1. Nb5GaB2 (I4/mcm, tetragonal): isotropic Eliashberg theory in r²SCAN superconducting critical temperature Tc from the isotropic Eliashberg equations 0.0 K
2. CaIn7 (Fm-3m): isotropic Eliashberg theory in PBEsol superconducting critical temperature Tc from the isotropic Eliashberg equations 3.2 K
3. ZrNbC2 (R-3m, rhombohedral): isotropic Eliashberg theory in PBEsol superconducting critical temperature Tc from the isotropic Eliashberg equations 3.7 K
4. Sr2CaSi2N2 (P21/m, monoclinic): isotropic Eliashberg theory in r²SCAN superconducting critical temperature Tc from the isotropic Eliashberg equations 0.0 K
5. Ho3N2Se (P63/mmc, hexagonal): isotropic Eliashberg theory in r²SCAN superconducting critical temperature Tc from the isotropic Eliashberg equations 0.0 K
6. BaNb5O8 (P4/m, tetragonal): isotropic Eliashberg theory in r²SCAN superconducting critical temperature Tc from the isotropic Eliashberg equations 0.3 K
7. antiperovskite La3InO, spin-orbit: if heavy: isotropic Eliashberg theory in r²SCAN superconducting critical temperature Tc from the isotropic Eliashberg equations 0.0 K [lab value: superconducting temperature 10 K (perovskite)]
8. Y4MgAg3 (Pmmm, orthorhombic): isotropic Eliashberg theory in r²SCAN superconducting critical temperature Tc from the isotropic Eliashberg equations 0.6 K
9. Ba3ZnGa (Cmcm, orthorhombic): isotropic Eliashberg theory in PBEsol superconducting critical temperature Tc from the isotropic Eliashberg equations 0.0 K
10. Tb4N3 (I4/mmm, tetragonal): isotropic Eliashberg theory in r²SCAN superconducting critical temperature Tc from the isotropic Eliashberg equations 0.1 K
11. Sc3SbTe2 (C2/c, monoclinic): isotropic Eliashberg theory in r²SCAN superconducting critical temperature Tc from the isotropic Eliashberg equations 0.0 K
12. Ho3Rh3Ga8 (Immm, orthorhombic): isotropic Eliashberg theory in r²SCAN superconducting critical temperature Tc from the isotropic Eliashberg equations 2.3 K
13. Zr3ZnN (Cmcm): isotropic Eliashberg theory in r²SCAN superconducting critical temperature Tc from the isotropic Eliashberg equations 1.5 K
14. ScMoSi (Pnma, orthorhombic): isotropic Eliashberg theory in PBEsol superconducting critical temperature Tc from the isotropic Eliashberg equations 0.0 K
15. LiCaPb (P-6m2), spin-orbit: if heavy: Eliashberg theory (on r²SCAN's linear response, with PBEsol's spin-orbit correction) superconducting critical temperature Tc from the isotropic Eliashberg equations 0.0 K, anisotropic Eliashberg Tc (r2SCAN, with any spin-orbit correction) 0.0 K, λ 0.29, logarithmic moment ω_log of the Eliashberg spectral function at the r2SCAN level, after any spin-orbit correction 10.7 meV, Sommerfeld coefficient γ (r2SCAN, SOC-corrected where applicable) 2.79 mJ/(mol K²), λ⟨ω²⟩ (r2SCAN, with any SOC correction) 91 meV²
16. ScHf2N3 (P-3m1, trigonal): isotropic Eliashberg theory in r²SCAN superconducting critical temperature Tc from the isotropic Eliashberg equations 4.1 K